DFT results

At the PBEsol ΔSCF on r2SCAN+rVV10 geometries level, an O atom (in C2H5Cl2HfO2; bonded to C and Hf; accepting an H bond from O) of the adsorbed product of the step O-HfCl3* + glycol → O-HfCl2(OCH2CH2OH)* + HCl (earlier: HfCl4 binds at O-H and loses Cl as HCl) on α-cristobalite SiO₂(101) slab with single (Q3) silanols at a coverage of 4.9 nm⁻² (adsorbate coverage of 0.61 per nm²) (remark: not checked against measurements; the product may have lower forms) shows a core-level O 1s binding-energy shift (relative to O bonded to H and C in gaseous glycol, the mean over its unlike such atoms) of -1.39 eV. At the HSE06 on r2SCAN geometries level, a Zn atom (bonded to 5 O; 2.75 Å from the defect) at interstitial H (charge +1; as a hydroxyl; nearest metals In at 2.6 Å, In at 2.6 Å, Zn at 2.8 Å, In at 2.8 Å and Zn at 3.0 Å) in amorphous InGaZnO4 of low density (4.75 g/cm³) (remark: such values missed their lab check; a learned potential made the glass) shows a nuclear quadrupole coupling constant C_Q of ⁶⁷Zn of -15.3 MHz. According to PBEsol on r2SCAN geometries, one impact of a neutral 35 eV Ar atom on bare Si(100), with buckled dimers (p(2×2)) (incident along the normal, aimed at a point 0.1 Å from the highest Si atom, on a line that passes 0.10 Å from Si at the top and 1.82 Å from Si 1.4 Å below the top, slab at 0 K, at the moment of the greatest force on the projectile) (remark: not checked against measurements; one trajectory, not a mean) has a PE vs. resting slab + distant projectile of 13.24 eV. At the transition-state theory on rev-vdW-DF2//r2SCAN+rVV10 level, the reaction [C3H7O]* + HfCp(NMe2)3 → NMe2* + [C3H7O]Hf(C5H5)(NMe2)2 (HfCp(NMe2)3 = (cyclopentadienyl)tris(dimethylamido)hafnium) at a full inhibitor layer of isopropanol (bound by iPrOH + OH* → C3H7O* + H2O; 5.0 per nm²) on amorphous HfO₂ with 6.7×10¹⁴ OH/cm² (10 Pa gas pressure, 1.19 nm² cell) (remark: not checked against measurements; from a constrained structure, not a true saddle; one patch of a glass that a learned potential made; the final products' energy is unknown; with estimated vibrations) shows a log10 of the site-normalized net reaction rate in s⁻¹ at 150 °C, with competing channels neglected of -59.3, a log10 of the site-normalized net reaction rate in s⁻¹ at 250 °C, with competing channels neglected of -49.3 and a log10 of the site-normalized net reaction rate in s⁻¹ at 350 °C, with competing channels neglected of -42.6. According to RPBE//r2SCAN+rVV10, the reaction C4H10O3P* + H2O → BuPO3H2 + OH* at a full inhibitor layer of butylphosphonic acid (bound by BuPO3H2 → PC4H10O3* + ½ H2; 5.7 per nm²) on clean ruthenium (0001) surface (cell footprint 1.57 nm²) (remark: r2SCAN+rVV10 missed its lab check on layers' densities and losses; a higher saddle may lie on the way; a lower path may exist; includes a rearrangement of the surface) has an Ea from the adsorbed state of 2.48 eV. At the PBEsol + Landauer transport level, Cl on the Al site at the Σ5 (210)[001] symmetric tilt grain boundary of L1_2 Al₃Sc (areal solute density 2.68 atoms/nm²) (remark: the same calculation in r2SCAN missed its lab check on pure metals' clean boundaries; the solute changed the boundary's structure) shows a solute-induced increase in specific grain boundary resistance of 0.52 fΩ m², an areal resistance of 2.00 fΩ m², a 1 − T̄ (T̄ = mean electron transmission probability) of 53.7 % and a Landauer conductance per unit area of 0.2679 ×10¹⁵ S/m².